When Pd2CuSn4 (space group R-3m) (-0.8% biaxial strain in the (10-10) plane) is calculated with r²SCAN, the density of electronic states g(E) within roughly 0.2 eV on either side of the Fermi level is 0.348 states/eV per atom, the total energy per atom referenced to zero strain is 0.998 meV per atom and the mean biaxial stress (tension positive) is -0.955 GPa. We ran r²SCAN on Sc3Zr (space group Cmmm) and found that its density of electronic states g(E) within roughly 0.2 eV on either side of the Fermi level is 1.662 states/eV per atom, its Fermi-surface average of v$_{F}$ is 2.007 10⁵ m/s, its Drude plasma energy ħω_p averaged over directions is 3.289 eV and its ρ$_{0λ}$ averaged over transport directions is 11.66 10⁻¹⁶ Ω m². We ran r²SCAN+rVV10 on Cd$_{4}$Bi$_{2}$O (cadmium bismuth oxide) (space group I4/mmm, no. 139) and found that its density of electronic states g(E) within roughly 0.2 eV on either side of the Fermi level is 0.257 states/eV per atom. When Ti5Mo (space group P4/mmm) is calculated with r²SCAN, the density of electronic states g(E) within roughly 0.2 eV on either side of the Fermi level is 1.780 states/eV per atom. We ran optB86b-vdW on Au2Al (space group Cmmm) and found that its density of electronic states g(E) within roughly 0.2 eV on either side of the Fermi level is 0.221 states/eV per atom. We ran GGA-PBEsol on intermetallic MgPt$_{2}$In (space group P4/mmm, no. 123) and found that its density of electronic states g(E) within roughly 0.2 eV on either side of the Fermi level is 0.269 states/eV per atom, its elastic modulus C$_{11}$ is 157.6 GPa, its elastic modulus C$_{12}$ is 165.9 GPa, its elastic modulus C$_{13}$ is 111.6 GPa, its elastic modulus C$_{33}$ is 260.0 GPa and its elastic modulus C$_{44}$ is 71.16 GPa. We ran r²SCAN+SOC on intermetallic ZrIr$_{2}$Zn (space group P4/mmm, no. 123) and found that its density of electronic states g(E) within roughly 0.2 eV on either side of the Fermi level is 0.216 states/eV per atom and its Fermi-surface average of v$_{F}$ is 5.462 10⁵ m/s. We ran GGA-PBEsol on RbMoSeO$_{6}$ (space group P312, no. 149) (+3% uniaxial strain along [11-20], other dimensions held) and found that its density of electronic states g(E) within roughly 0.2 eV on either side of the Fermi level is 0.194 states/eV per atom, its total energy per atom referenced to zero strain is 6.286 meV per atom and its uniaxial stress σ (positive in tension) is 4.580 GPa. We ran HSE on TaWV$_{2}$Ge$_{2}$ (tantalum tungsten vanadium germanide) (space group P4mm, no. 99) and found that its density of electronic states g(E) within roughly 0.2 eV on either side of the Fermi level is 0.493 states/eV per atom. When intermetallic LaAu$_{5}$ (space group F$\bar{4}$3m, no. 216) is calculated with HSE12s, the density of electronic states g(E) within roughly 0.2 eV on either side of the Fermi level is 0.457 states/eV per atom. We ran HSEsol on intermetallic AlNb$_{2}$Ru$_{3}$ (space group P4/mmm, no. 123) and found that its density of electronic states g(E) within roughly 0.2 eV on either side of the Fermi level is 0.412 states/eV per atom. When MoP (space group P-6m2) (-2% biaxial strain in the (11-20) plane) is calculated with r²SCAN+rVV10, the density of electronic states g(E) within roughly 0.2 eV on either side of the Fermi level is 0.380 states/eV per atom, the Fermi-surface average of v$_{F}$ is 6.315 10⁵ m/s, the Drude plasma energy ħω_p averaged over directions is 5.598 eV, the ρ$_{0λ}$ averaged over transport directions is 11.05 10⁻¹⁶ Ω m², the total energy per atom referenced to zero strain is 17.81 meV per atom and the mean biaxial stress (tension positive) is -10.12 GPa. When Ta5V (space group P-3m1) is calculated with GGA-PBEsol (remark: doubtful), the density of electronic states g(E) within roughly 0.2 eV on either side of the Fermi level is 1.354 states/eV per atom. We ran GGA-PBEsol on YCuMnGe$_{2}$ (yttrium copper manganese germanide) (space group I$\bar{4}$m2, no. 119) (+1.5% uniaxial strain along [110], other dimensions held) and found that its density of electronic states g(E) within roughly 0.2 eV on either side of the Fermi level is 0.521 states/eV per atom, its spin polarisation of the electronic states near the Fermi level is -27.15 %, its maximum site-projected spin moment is 2.933 μ_B, its total energy per atom referenced to zero strain is 1.928 meV per atom and its uniaxial stress σ (positive in tension) is 2.422 GPa. When intermetallic Ta$_{2}$Cu$_{2}$In (space group I4/mmm, no. 139) is calculated with r²SCAN+SOC, the density of electronic states g(E) within roughly 0.2 eV on either side of the Fermi level is 0.929 states/eV per atom. We ran PBEsol+SOC on Pt3Rh (space group P-6m2) and found that its density of electronic states g(E) within roughly 0.2 eV on either side of the Fermi level is 1.760 states/eV per atom. When intermetallic TiIrRuAl$_{6}$ (space group P4mm, no. 99) is calculated with r²SCAN, the density of electronic states g(E) within roughly 0.2 eV on either side of the Fermi level is 0.416 states/eV per atom. We ran GGA-PBEsol on inverse perovskite La$_{3}$InO (+0.75% uniaxial strain along [110]) and found that its density of electronic states g(E) within roughly 0.2 eV on either side of the Fermi level is 0.622 states/eV per atom, its total energy per atom referenced to zero strain is 0.451 meV per atom and its uniaxial stress σ (positive in tension) is 0.742 GPa. When Y2Zn (space group I4/mcm) is calculated with GGA-PBEsol, the density of electronic states g(E) within roughly 0.2 eV on either side of the Fermi level is 1.745 states/eV per atom, the elastic modulus C$_{11}$ is 53.47 GPa, the elastic modulus C$_{12}$ is 60.34 GPa, the elastic modulus C$_{13}$ is 43.81 GPa, the elastic modulus C$_{33}$ is 78.58 GPa and the elastic modulus C$_{44}$ is 2.65 GPa. When Co2NbSi2 (space group I4/mmm) is calculated with AM05, the density of electronic states g(E) within roughly 0.2 eV on either side of the Fermi level is 0.498 states/eV per atom. We ran GGA-PBEsol on intermetallic RhPt$_{2}$Sn (space group P4/mmm, no. 123) (+1.2% uniaxial strain along [110]) and found that its density of electronic states g(E) within roughly 0.2 eV on either side of the Fermi level is 0.627 states/eV per atom, its Fermi-surface average of v$_{F}$ is 3.023 10⁵ m/s, its total energy per atom referenced to zero strain is 1.975 meV per atom and its uniaxial stress σ (positive in tension) is 3.174 GPa. We ran MGGAC on Ti5In (space group P-62m) (+1% biaxial strain in the (0001) plane, other dimensions held) and found that its density of electronic states g(E) within roughly 0.2 eV on either side of the Fermi level is 0.734 states/eV per atom. When W$_{2}$GaC (tungsten gallium carbide) (space group R3m, no. 160) (on the lattice of V2GaC) is calculated with GGA-PBEsol, the density of electronic states g(E) within roughly 0.2 eV on either side of the Fermi level is 0.504 states/eV per atom and the Fermi-surface average of v$_{F}$ is 4.504 10⁵ m/s. We ran r²SCAN on B1 scandium monoselenide (+1.5% biaxial strain in the (110) plane) and found that its density of electronic states g(E) within roughly 0.2 eV on either side of the Fermi level is 0.618 states/eV per atom, its Fermi-surface average of v$_{F}$ is 6.459 10⁵ m/s, its total energy per atom referenced to zero strain is 4.566 meV per atom and its mean biaxial stress (tension positive) is 2.268 GPa. When ReRh2 (space group Cmcm) (-1% biaxial strain in the (010) plane) is calculated with GGA-PBEsol, the density of electronic states g(E) within roughly 0.2 eV on either side of the Fermi level is 0.613 states/eV per atom, the total energy per atom referenced to zero strain is 6.036 meV per atom and the mean biaxial stress (tension positive) is -7.229 GPa. When intermetallic Sc$_{3}$RuAl$_{3}$Sn$_{2}$ (space group P$\bar{6}$2m, no. 189) is calculated with LDA, the density of electronic states g(E) within roughly 0.2 eV on either side of the Fermi level is 0.349 states/eV per atom. We ran rMS-RPBEl on Ga$_{4}$N$_{3}$As (space group Pmm2, no. 25) and found that its density of electronic states g(E) within roughly 0.2 eV on either side of the Fermi level is 0.074 states/eV per atom. We ran r²SCAN on Ti$_{3}$O (titanium oxide) (space group R$\bar{3}$c, no. 167) (on the lattice of Zr3O) and found that its density of electronic states g(E) within roughly 0.2 eV on either side of the Fermi level is 0.764 states/eV per atom. When intermetallic LuCu$_{4}$In (space group F$\bar{4}$3m, no. 216) is calculated with r²SCAN+SOC, the density of electronic states g(E) within roughly 0.2 eV on either side of the Fermi level is 0.102 states/eV per atom. We ran LDA on ordered In$_{0.25}$Ga$_{0.75}$As$_{0.25}$Sb$_{0.75}$ (space group R3m, no. 160) (-3% biaxial strain in the (0001) plane) and found that its density of electronic states g(E) within roughly 0.2 eV on either side of the Fermi level is 0.092 states/eV per atom, its total energy per atom referenced to zero strain is 19.57 meV per atom and its mean biaxial stress (tension positive) is -3.853 GPa. When intermetallic Hf$_{2}$V$_{3}$Rh (space group R$\bar{3}$m, no. 166) is calculated with LDA, the density of electronic states g(E) within roughly 0.2 eV on either side of the Fermi level is 0.739 states/eV per atom. When Zn2C (space group P-3m1) is calculated with GGA-PBEsol, the density of electronic states g(E) within roughly 0.2 eV on either side of the Fermi level is 0.295 states/eV per atom, the Fermi-surface average of v$_{F}$ is 8.114 10⁵ m/s, the Drude plasma energy ħω_p averaged over directions is 6.835 eV, the intraband plasma energy for polarisation parallel to the basal plane is 6.855 eV, the Drude plasma energy ħω_p along the c axis is 6.796 eV and the ρ$_{0λ}$ averaged over transport directions is 9.562 10⁻¹⁶ Ω m².